Formula	Case	Theory	Remark	Stable charge across the gap of amorphous InGa3Zn2O8 [e]
defect complex V_O + 2 H near the heterointerface of an amorphous Al2O3 film on amorphous InGa3Zn2O8	4.9 Å from interface 1 on the amorphous InGa3Zn2O8 side	r2SCAN	one site in one model; shallow levels aren't counted; the passivant doesn't stay bonded at the defect; a nearby site is lower; a lower state of another sort isn't counted; includes a wider rearrangement of the stack	4
Hf_Ga with added H near the a-HfO2/a-InGa3Zn2O8 interface	2.8 Å from interface 1 on the amorphous InGa3Zn2O8 side	HISS	one site in one model; shallow levels aren't counted; includes a wider rearrangement of the stack	2